Calculated properties

* rhombohedral NaMg2Cd2P3 (space group R-3m, no. 166): DFT (PBEsol) (remark: without LO-TO splitting) ω_max(Γ) 373 cm-1
* MgNbPt2 (space group P4/mmm): PET-OMat-S (machine-learned potential) (remark: without LO-TO splitting) ω_max(Γ) 298 cm-1